Crystal, Space group, Case, Method, Remark, Result
additional titanium atom in the amorphous HfSiO₄ matrix, -, "q = +1, midgap Fermi level, mean over the most stable site in each supercell", r²SCAN+rVV10 on r²SCAN geometries, not checked against measurements; a learned potential made the glass; charge or spin leaves the guest in some cells, solution energy (against bulk Ti) -0.61 eV; solution energy (against a free Ti atom) -5.48 eV
Co(CO)₂(NO)* → Co(CO)(NO)* + CO* on Co/Si-terminated CoSi₂(110), -, -, rev-vdW-DF2, this method puts whole depositions too far uphill, reaction energy (each species adsorbed separately) -0.45 eV
"ZnO(0001) (wurtzite, hydroxylated, 5.6 bridging OH/nm²)", -, "surface Zn atom (bonded to 4 O; 1.2 Å below the adsorbate-free surface's top heavy atom) beside intact adsorbed H2S, θ = 0.92 nm⁻²", r²SCAN ΔSCF on r²SCAN+rVV10 geometries, "its lab check passed, but had no case like this; the slab has an unscreened polarization field; at best metastable, as a reacted form is lower; a bond of the surface opens", final-state (screening) part of the Zn 2p3/2 shift (relative to the substrate's own line) 0.23 eV
"In-Ga-Zn oxide (amorphous, 1:4:1 metal atomic ratio)", -, "O atom (bonded to 2 Ga and 1 Zn at 1.88 to 1.90 Å), sample 5, generated by quenching, no defect introduced", LAK on r²SCAN geometries, such values missed their lab check; a learned potential made the glass, quadrupole coupling C_Q of ¹⁷O 3.53 MHz
amorphous GeSe2, -, "reaction Se-Se + HCl → Se-Cl + H-Se of one molecule with one Se-Se bond, at one 2.35 Å bond picked as typical, with the attacked Se bonded to 1 Se and 1 Ge, and the leaving Se to 1 Se and 1 Ge at an angle of 96° to the bond, at the transition state", r²SCAN+rVV10, a learned potential made the glass; other bonds change too; the highest of 2 saddles; the attacked bond doesn't fully break, imaginary wavenumber with the rest of the glass held still 773 cm-1; distance from the attacked Se to the leaving Se 2.73 Å; distance from the attacked Se to the molecule's Cl 2.40 Å; distance from the molecule's Cl to the transferred H 3.71 Å; distance from the leaving Se to the transferred H 1.95 Å
an extra Ru atom in amorphous W4N, -, "relaxed from the largest voids, mean over sites", PBEsol on r²SCAN geometries, not checked against measurements; a learned potential made the glass, solution energy (against bulk Ru) 1.02 eV
C, #227, "Al_{C}-Al_{C} associate, charge +1, spin 1/2, about Cs symmetry, nucleus: C with 3 C at 1.50 to 1.53 Å and 1 Al at 1.86 Å, 2.8 Å from the atom with the most spin, mean of 2 alike", DD-PBE0 on HSE06 geometries, -, isotropic ¹³C hyperfine coupling a 15.4 MHz; axial ¹³C hyperfine coupling b (A∥ = a + 2b) 8.67 MHz; net spin on the atom (in its Voronoi cell) 0.069 electrons
amorphous Ga-Zn oxide (Ga:Zn = 1:1), -, "O atom (neighbours Ga at 1.87 Å (which has 4 O), Ga at 1.87 Å (4 O), Zn at 2.04 Å (4 O), Zn at 2.41 Å (4 O); 3.22 Å from the defect) at an O vacancy holding one H (charge -1; as H on metal; the missing O was bonded to 1 Ga and 2 Zn; nearest metals Zn at 1.5 Å, Zn at 2.1 Å, Ga at 2.7 Å, Ga at 2.9 Å and Ga at 3.4 Å)", LAK on r²SCAN geometries, such values missed their lab check; a learned potential made the glass; metals trap two of the electrons, quadrupole coupling C_Q of ¹⁷O 2.52 MHz; field-gradient asymmetry η 0.57
amorphous Ga-Zn-O with Ga:Zn = 2:1, -, "O atom (bonded to 3 Ga at 1.87 to 2.09 Å), sample 6, generated by quenching, no defect introduced", LAK on r²SCAN geometries, such values missed their lab check; a learned potential made the glass, quadrupole coupling C_Q of ¹⁷O 4.95 MHz
hydrogen-passivated Si(100)-2×1 surface with one hydrogen atom on each dimer atom, -, "etch step (*Si)2(*SiH)Si• + CHF3(g) → (*Si)2(*SiH)SiF + CHF2(g) (the dangling bond taking F from CHF3), simulation box with 1.18 nm² in-plane area", transition-state theory on r²SCAN+rVV10, this method missed its lab check on barriers; semilocal DFT tends to lower or remove radicals' barriers, "log10 of the rate of crossing the barrier in s⁻¹ (from the gas at 1 Torr, per free site, 25 °C) -13.7; log10 of the rate of crossing the barrier in s⁻¹ (from the gas at 1 Torr, per free site, 250 °C) -6.5; log10 of the rate of crossing the barrier in s⁻¹ (from the gas at 1 Torr, per free site, 600 °C) -2.4; log10 of the rate constant of crossing the barrier in s⁻¹ (from the adsorbed state, 25 °C) -6.1; log10 of the rate constant of crossing the barrier in s⁻¹ (from the adsorbed state, 250 °C) 2.1"
gaseous ZnMe2(SMe2), -, name: (dimethyl sulfide)dimethylzinc, binary-encounter-Bethe (BEB) theory on Hartree-Fock orbitals with an ωB97M-V threshold, this method missed its lab check, peak total electron-impact ionization cross section 18.5 Å²
YMg2Cu9, P63/mmc, r2SCAN structure, r²SCAN + SOC + Boltzmann transport with a constant mean free path, not checked against measurements, "transverse orbital magnetoresistance Δρ/ρ (averaged over three axes, with field times mean free path at 100 T nm) 11 %; transverse orbital magnetoresistance Δρ/ρ (averaged over three axes, with field times mean free path at 1000 T nm) 180 %; longitudinal orbital magnetoresistance Δρ/ρ (averaged over three axes, with field times mean free path at 100 T nm) 5.1 %; longitudinal orbital magnetoresistance Δρ/ρ (averaged over three axes, with field times mean free path at 1000 T nm) 51 %"
amorphous In-Zn oxide (In:Zn = 5:1), -, "In atom (with a share of the trapped electrons; neighbours O at 2.13, 2.22, 2.25 and 2.27 Å; nearest metal In at 3.02 Å; 1.81 Å from the defect) at an O vacancy (charge 0; the missing O was bonded to 3 In; nearest metals In at 1.8 Å, In at 1.9 Å, In at 2.2 Å, Zn at 3.4 Å and Zn at 3.5 Å)", LAK ΔSCF on r²SCAN geometries, not checked against measurements; a learned potential made the glass; it may ionize in a larger cell; includes a lasting rearrangement of the glass, core-level In 3d binding-energy shift (relative to its element's mean in the defect-free film) -0.41 eV
h-BN, #194, "Hᵢ-Mg_{B} associate, at the measured lattice, charge -1, spin 1/2, about Cs symmetry, nucleus: H with 1 N at 1.02 Å and 1 Mg at 2.07 Å, part of the defect, 4.12 Å from the atom with the most spin", PBEsol on HSE06 geometries, this charge is never the stable one, isotropic ¹H hyperfine coupling a -1.57 MHz; axial ¹H hyperfine coupling b (A∥ = a + 2b) 2.12 MHz; net spin on the atom (in its Voronoi cell) 0.004 electrons
amorphous Ga-Zn oxide (Ga:Zn = 5:1), -, "60 Ga atoms, defect-free, quenched sample 3", r2SCAN, not checked against measurements; a learned potential made the glass, standard deviation over atoms of the initial-state Ga 1s shift 0.23 eV; lowest initial-state Ga 1s binding-energy shift (relative to their mean) -0.42 eV; highest initial-state Ga 1s binding-energy shift (relative to their mean) 0.62 eV
C-type Y₂O₃, -, "point defect Al_{Y}, charge +1, spin 1/2, on the Y site with 6 O at a mean 2.28 Å, about C1 symmetry, nucleus: Y with 6 O at 2.21 to 2.35 Å, 2.32 Å from the atom with the most spin", PBEsol on HSE06 geometries, -, net spin on the atom (in its Voronoi cell) -0.006 electrons